1. CdKSb [P4/nmm, no. 129], (1 0 0) slab, 9.6 Å thick film: PBEsol surface energy 0.4 J/m2
2. IrSn2 [Fm-3m, no. 225], (1 1 1) slab, 3.7 Å thick film: PBEsol surface energy 0.9 J/m2
3. GeSi3TiZr [C2, no. 5], (1 0 0) slab, 8.6 Å thick film: LDA surface energy 1.8 J/m2
4. zinc-blende aluminum arsenide [F-43m, no. 216], (1 1 0) slab, 10.0 Å thick film: PBE+D3 (remark: doubtful: it includes the strain energy of another functional's geometry) surface energy 0.9 J/m2
5. AlGaInSb3 [P3m1, no. 156], (11-20) slab, 9.0 Å thick film: PET-OMAD-S+D3(BJ) (machine-learned potential) surface energy 0.7 J/m2
6. Al6MoTi [C2/m, no. 12], (0 1 0) slab, 5.7 Å thick film: rev-vdW-DF2 (remark: doubtful: it includes the strain energy of another functional's geometry) surface energy 2.0 J/m2
7. ZrTiO4 (zirconium titanate) [P21, no. 4], (0 0 1) slab, 5.1 Å thick film: PBE surface energy 2.0 J/m2
8. HfSe [P-6m2, no. 187], (11-20) slab, 5.2 Å thick film: r2SCAN surface energy 1.4 J/m2
9. MgO [Fm-3m], (001) surface, 10.6 Å film: PBE surface energy 0.9 J/m2; vs experimental value: surface energy = 1.2 J/m² (rock-salt, (001) face)
10. MoTa2W2 [Fmm2, no. 42], (0 1 0) slab, 4.6 Å thick film: EAM (force field) surface energy 2.2 J/m2
11. rutile SnO2 [P42/mnm], (001) surface, 9.6 Å film: PET-OMat-S (machine-learned potential) surface energy 1.8 J/m2
12. AsCd2Cl [P3m1, no. 156], (11-20) slab, 9.0 Å thick film: PBE+D3(BJ) (remark: doubtful: it includes the strain energy of another functional's geometry) surface energy 0.3 J/m2
13. AgBi2BrS3 [P21/m, no. 11], (0 1 0) slab, 10.0 Å thick film: PBEsol surface energy 0.4 J/m2
14. FeNi [R-3m, no. 166], (10-11) slab, 4.3 Å thick film: PBEsol surface energy 2.6 J/m2
15. CdPbS2 [Pmn21, no. 31], (1 0 0) slab, 7.7 Å thick film: PBEsol surface energy 0.3 J/m2
16. TaSi2 (tantalum disilicide) [I4/mmm, no. 139], (0 0 1) slab, 8.2 Å thick film: BLYP (remark: doubtful: it includes the strain energy of another functional's geometry) surface energy 1.3 J/m2
17. O8TiVW2 [Cmmm, no. 65], (0 1 0) slab, 3.4 Å thick film: MACE-MPA-0 (machine-learned potential) surface energy 0.9 J/m2
18. rock-salt SnSe [Fm-3m], (001) surface, 6.0 Å film: SCAN surface energy 0.1 J/m2
19. Ni3Pt2 [C2/m, no. 12], (1 0 0) slab, 11.2 Å thick film: PBEsol (remark: doubtful: it includes the strain energy of another functional's geometry) surface energy 2.8 J/m2
20. β-MoSi2 [P6222], (0001) surface, 6.6 Å film: PBE (remark: doubtful: it includes the strain energy of another functional's geometry) surface energy 2.1 J/m2
21. Ga2AlPAs2 [Imm2], (010) surface, 5.9 Å film: r2SCAN (remark: doubtful: it includes the strain energy of another functional's geometry) surface energy 0.8 J/m2
22. La3Pb7 [Cmmm, no. 65], (1 0 0) slab, 4.8 Å thick film: PET-OMat-S (machine-learned potential) surface energy 0.6 J/m2
23. CsKTe3 [Cmc21, no. 36], (1 1 0) slab, 20.8 Å thick film: PBE+D3 (remark: doubtful: it includes the strain energy of another functional's geometry) surface energy 0.3 J/m2
24. gamma-molybdenum monocarbide [P-6m2, no. 187], (11-20) slab, 7.2 Å thick film: r2SCAN (remark: doubtful: it includes the strain energy of another functional's geometry) surface energy 3.6 J/m2